monoclinic Fe8Co2Ga (310) surface (No. 12)
functional: r2SCAN meta-GGA
workfunction: 4.1 eV

hexagonal molybdenum mononitride (10-10) surface (No. 194)
functional: r2SCAN meta-GGA
workfunction: 4.8 eV
expt.: MoN (phase not stated): work function = 5.33 eV (capacitor top electrode material)

tetragonal Nb2V (110) surface (No. 139)
functional: r2SCAN meta-GGA
workfunction: 4.5 eV

cubic BaNbO3 (210) surface
functional: r2SCAN meta-GGA
workfunction: 2.1 eV

cubic vanadium (100) surface (No. 229)
functional: r2SCAN meta-GGA
workfunction: 3.7 eV
expt.: V (bcc, Im-3m): work function = 4.3 eV (photoelectric emission)

Heusler Cu2HfAl (Fm-3m), (110) surface
functional: r2SCAN meta-GGA
workfunction: 4.5 eV

PrRu2Ge2 (I4/mmm), (001) surface
functional: r2SCAN meta-GGA
workfunction: 2.3 eV

Hf5BN4 (I4/m), (110) surface
functional: r2SCAN meta-GGA
workfunction: 2.3 eV

orthorhombic Ca2Hg (112) surface (No. 62)
functional: r2SCAN meta-GGA
workfunction: 3.0 eV

hexagonal Y5Ge3 (10-11) surface (No. 193)
functional: r2SCAN meta-GGA
workfunction: 3.1 eV

Cr3FeAs4 (P2/m), (111) surface
functional: r2SCAN meta-GGA
workfunction: 4.9 eV

Pm2YSi2 (P4/mbm), (201) surface
functional: r2SCAN meta-GGA
workfunction: 3.5 eV

monoclinic TiNb2C2 (11-1) surface (No. 15)
functional: r2SCAN meta-GGA
workfunction: 3.4 eV

monoclinic FeSbTe (11-1) surface (No. 14)
functional: r2SCAN meta-GGA
workfunction: 4.8 eV

TcCoIn (I4mm), (110) surface
functional: r2SCAN meta-GGA
workfunction: 4.5 eV

bcc copper (110) surface
functional: r2SCAN meta-GGA
workfunction: 4.8 eV
expt.: Cu (fcc, Fm-3m): work function = 4.48 eV (single crystal, (110) face, photoemission)